DFT results

BiBa₇Sb₂O₂ [I4/mmm], neutral vacancy on the antimony sublattice (V_Sb), periodic cell with 24 atoms / PBEsol (remark: doubtful) / density of states within about 0.4 eV of the Fermi level 0.620 states/eV per atom
Nb₃TaN₄ [Imm2], bismuth-on-niobium substitution (Bi_Nb) (site 1 of 2), with 16.7% bismuth / PBEsol / density of states within about 0.4 eV of the Fermi level 0.189 states/eV per atom
Co2NiCuAl4 [Amm2], In substituting for Al (site 1 of 2), 1 in 16 / HSE06 / density of states within about 0.4 eV of the Fermi level 0.261 states/eV per atom
Al₄Au₄Ba₃ [I-42m], europium-on-barium substitution (Eu_Ba), on 1 of 9 sublattice sites / r2SCAN / density of states within about 0.4 eV of the Fermi level 0.739 states/eV per atom / spin polarisation near the Fermi level 16.51 % / net spin moment of the cell 8.675 μB / largest spin moment on one atom 6.567 μB